gaseous [Y(OMe)3]2 by PBE0-D3(BJ) → dipole moment 0.03 D, HOMO level -7.14 eV, calculated HOMO–LUMO gap 6.22 eV, zero-point correction 647.8 kJ/mol, standard-state entropy at 298 K 762 J/(mol K), harmonic frequency of the strongest IR band 1197 1/cm